First-principles data

YReOs₂Si₂ (#65) (at 6 GPa) was studied in DFT-LDA, where its D(E) averaged from about 0.2 eV below to about 0.2 eV above E_F equals 0.697 states/eV per atom. Within DFT-LDA, SrSc2NbO6 (R32) is found to have a D(E) averaged from about 0.2 eV below to about 0.2 eV above E_F of 0.502 states/eV per atom. Within DFT (PBEsol), Li₃Cd (#225) (+1.5% uniaxial strain along [111]) (remark: doubtful: the k-mesh, or the interpolation on it, may be too coarse) is found to have a D(E) averaged from about 0.2 eV below to about 0.2 eV above E_F of 0.447 states/eV per atom and a mean Fermi speed of 7.770 10⁵ m/s. Within DFT (PBE), hcp Cr (P63/mmc) is found to have a D(E) averaged from about 0.2 eV below to about 0.2 eV above E_F of 1.579 states/eV per atom and a mean Fermi speed of 3.125 10⁵ m/s. AlTiCN (#123) (on the lattice of VTiCN) was studied in DFT-LDA, where its D(E) averaged from about 0.2 eV below to about 0.2 eV above E_F equals 0.061 states/eV per atom. Within DFT (PBE), ordered Ge₀.₈₇₅Si₀.₁₂₅ (#146) (+2.25% shear strain between [0001] and [1-100]) is found to have a D(E) averaged from about 0.2 eV below to about 0.2 eV above E_F of 0.162 states/eV per atom. Within GFN1-xTB (tight binding), CSi₇ (#115) is found to have a D(E) averaged from about 0.2 eV below to about 0.2 eV above E_F of 0.041 states/eV per atom, a Voigt–Reuss–Hill shear modulus of 54.42 GPa, an isotropic Young's modulus in the Voigt–Reuss–Hill (VRH) scheme of 139.6 GPa, a c11 of 193.2 GPa, a c12 of 53.95 GPa and a c13 of 78.75 GPa. Within DFT (PBEsol), ordered Zr₀.₅Ti₀.₅N (#123) (-1.5% uniaxial strain along [001]) is found to have a D(E) averaged from about 0.2 eV below to about 0.2 eV above E_F of 0.392 states/eV per atom, a mean Fermi speed of 7.749 10⁵ m/s, a ΔE vs. the undeformed cell of 4.907 meV/atom and a uniaxial stress (tension positive) of -9.560 GPa. Within rev-vdW-DF2, PbSiSb₂ (#160) (at 2 GPa) (remark: doubtful: the k-mesh, or the interpolation on it, may be too coarse) is found to have a D(E) averaged from about 0.2 eV below to about 0.2 eV above E_F of 0.386 states/eV per atom. Within r2SCAN meta-GGA, FePd₂Ni₃ (#99) is found to have a D(E) averaged from about 0.2 eV below to about 0.2 eV above E_F of 1.091 states/eV per atom, a spin polarisation near the Fermi level of -72.20 % and a highest spin moment of any atom of 3.060 μ_B. Ti₃NbSi₂Ge₂ (#47) (at 16 GPa) was studied in SCAN, where its D(E) averaged from about 0.2 eV below to about 0.2 eV above E_F equals 0.512 states/eV per atom. Within r2SCAN meta-GGA, NbMo₃N₄ (#187) (+1% biaxial strain in the (10-10) plane) is found to have a D(E) averaged from about 0.2 eV below to about 0.2 eV above E_F of 0.339 states/eV per atom, a ΔE vs. the undeformed cell of 4.563 meV/atom and a direction-averaged in-plane stress σ_ip (positive for tension) of 7.269 GPa. Au₂Bi (#227) was studied in LAK, where its D(E) averaged from about 0.2 eV below to about 0.2 eV above E_F equals 0.220 states/eV per atom. Ru3Cu4Al3 (Pm) (at 10 GPa) was studied in r2SCAN meta-GGA, where its D(E) averaged from about 0.2 eV below to about 0.2 eV above E_F equals 0.490 states/eV per atom. MoAg (#65) (+2% uniaxial strain along [001], other dimensions held) was studied in LAK, where its D(E) averaged from about 0.2 eV below to about 0.2 eV above E_F equals 0.737 states/eV per atom, its ΔE vs. the undeformed cell equals 4.540 meV/atom and its uniaxial stress (tension positive) equals 3.890 GPa. VSe (P63/mmc) (on the lattice of VP) was studied in r2SCAN meta-GGA, where its D(E) averaged from about 0.2 eV below to about 0.2 eV above E_F equals 0.660 states/eV per atom. Y₃TlP₄ (#221) was studied in r2SCAN meta-GGA, where its D(E) averaged from about 0.2 eV below to about 0.2 eV above E_F equals 0.205 states/eV per atom, its Voigt–Reuss–Hill shear modulus equals 45.35 GPa, its isotropic Young's modulus in the Voigt–Reuss–Hill (VRH) scheme equals 115.3 GPa, its c11 equals 177.4 GPa, its c12 equals 37.02 GPa and its c44 equals 33.61 GPa. La2NiSiS6 (P4/mmm) was studied in DFT (PBE), where its D(E) averaged from about 0.2 eV below to about 0.2 eV above E_F equals 0.298 states/eV per atom. Within DFT (PBE), PdPtSe2 (P-3m1) is found to have a D(E) averaged from about 0.2 eV below to about 0.2 eV above E_F of 0.505 states/eV per atom, a Voigt–Reuss–Hill shear modulus of 9.82 GPa, an isotropic Young's modulus in the Voigt–Reuss–Hill (VRH) scheme of 28.65 GPa, a c11 of 131.3 GPa, a c12 of 114.2 GPa and a c13 of 94.12 GPa. NiAgSi₄ (#123) (-1% biaxial strain in the (001) plane) was studied in DFT (PBE), where its D(E) averaged from about 0.2 eV below to about 0.2 eV above E_F equals 0.373 states/eV per atom. Within DFT-LDA, bismuth oxytelluride (#139) is found to have a D(E) averaged from about 0.2 eV below to about 0.2 eV above E_F of 0.048 states/eV per atom. Within DFT-LDA, Hf₂TiVN₄ (#65) is found to have a D(E) averaged from about 0.2 eV below to about 0.2 eV above E_F of 0.461 states/eV per atom, a spin polarisation near the Fermi level of -3.26 % and a highest spin moment of any atom of 0.797 μ_B. TaNi3 (Pmmn) (+1% uniaxial strain along [001]) was studied in DFT (PBE), where its D(E) averaged from about 0.2 eV below to about 0.2 eV above E_F equals 0.627 states/eV per atom, its ΔE vs. the undeformed cell equals 0.895 meV/atom and its uniaxial stress (tension positive) equals 2.467 GPa. HfTiN2 (Pmmn) was studied in r2SCAN meta-GGA, where its D(E) averaged from about 0.2 eV below to about 0.2 eV above E_F equals 0.294 states/eV per atom, its Voigt–Reuss–Hill shear modulus equals 155.6 GPa, its isotropic Young's modulus in the Voigt–Reuss–Hill (VRH) scheme equals 392.9 GPa, its Hill-averaged Poisson ratio equals 0.262, its longitudinal sound speed in the polycrystalline material equals 6.959 km s⁻¹ and its aggregate shear-wave velocity V_S equals 3.950 km s⁻¹. gamma′-Fe₄C was studied in DFT (PBE), where its D(E) averaged from about 0.2 eV below to about 0.2 eV above E_F equals 1.023 states/eV per atom, its spin polarisation near the Fermi level equals -71.89 %, its highest spin moment of any atom equals 2.803 μ_B, its Voigt–Reuss–Hill shear modulus equals 49.89 GPa, its isotropic Young's modulus in the Voigt–Reuss–Hill (VRH) scheme equals 139.8 GPa and its c11 equals 376.1 GPa. ordered Hf₀.₄Ti₀.₆N (#12) (-0.8% biaxial strain in the (001) plane) was studied in DFT (PBEsol), where its D(E) averaged from about 0.2 eV below to about 0.2 eV above E_F equals 0.393 states/eV per atom, its ΔE vs. the undeformed cell equals 2.473 meV/atom and its direction-averaged in-plane stress σ_ip (positive for tension) equals -4.741 GPa. NbMnSi (#189) was studied in DFT (PBEsol), where its D(E) averaged from about 0.2 eV below to about 0.2 eV above E_F equals 0.682 states/eV per atom, its spin polarisation near the Fermi level equals 41.68 % and its highest spin moment of any atom equals 0.694 μ_B. HfSeTe (P-6m2) (on the lattice of MoSeTe) was studied in DFT-LDA, where its D(E) averaged from about 0.2 eV below to about 0.2 eV above E_F equals 0.674 states/eV per atom. dimolybdenum nitride (#141) was studied in PW91, where its D(E) averaged from about 0.2 eV below to about 0.2 eV above E_F equals 0.681 states/eV per atom. Mg₄PdZn (#12) (+1% uniaxial strain along [010]) was studied in DFT-LDA, where its D(E) averaged from about 0.2 eV below to about 0.2 eV above E_F equals 0.281 states/eV per atom. α-tin monoxide was studied in PBEsol+D3(BJ), where its D(E) averaged from about 0.2 eV below to about 0.2 eV above E_F equals 0.055 states/eV per atom. Within DFT (PBE), PtNi₃Si₄ (#6) (-1.2% biaxial strain in the (010) plane) is found to have a D(E) averaged from about 0.2 eV below to about 0.2 eV above E_F of 0.277 states/eV per atom, a ΔE vs. the undeformed cell of 2.117 meV/atom and a direction-averaged in-plane stress σ_ip (positive for tension) of -2.013 GPa.